* Ge(001)-2×1:H (otherwise fully H-covered) at −3.0% in-plane strain, reaction Cl* + H* → HCl(g) (recombinative desorption) with one atom from each of two neighbouring top atoms that aren't dimerised (GeH-Cl and GeH-H), lateral cell area of 2.41 nm²: r²SCAN+rVV10 zero-point correction to the activation barrier -0.13 eV, zero-point correction to the reaction energy (to the separated products) -0.06 eV
* Si(111) with every top Si atom bearing a single Cl, etch step (*Si)2SiCl2 + HCl(g) → (*Si)SiCl3 + *SiH (HCl breaking the Si-Si back bond; once the site has reacted with 1 HCl), A = 1.15 nm² per surface cell: r²SCAN+rVV10 (remark: includes the strain of a crowded layer) zero-point correction to the activation barrier (from the adsorbed state) -0.08 eV, zero-point correction to the transition-state energy (relative to the separated reactants) -0.05 eV, zero-point correction to the adsorption energy before reaction 0.02 eV, zero-point correction to the reaction energy (from the separated reactants to the product) 0.07 eV
* α-phase Al2O3(0001) surface after hydroxylation, with an areal density of bridging OH of 15.3 nm⁻², reaction O-H* + Al(OiPr)3 → O-Al(OiPr)2* + iPrOH (first ligand exchange), lateral cell area of 1.37 nm²: r²SCAN+rVV10 zero-point correction to the activation barrier (from the adsorbed state) -0.12 eV, zero-point correction to the transition-state energy (relative to the separated reactants) -0.12 eV, zero-point correction to the adsorption energy before reaction 0.00 eV
* Ru(0001) with an ordered (2×2) adlayer of hcp-site O at θ = 1/4, reaction Ti(NMe2)4 → Ti(NMe2)3* + NMe2* (dissociative adsorption), lateral cell area of 1.01 nm²: r²SCAN+rVV10 (remark: crowded by its periodic images; other bonds change too; the saddle covers only a later part of the step) zero-point correction to the activation barrier (from the start of the path) -0.03 eV, zero-point correction to the transition-state energy (relative to the separated reactants) -0.01 eV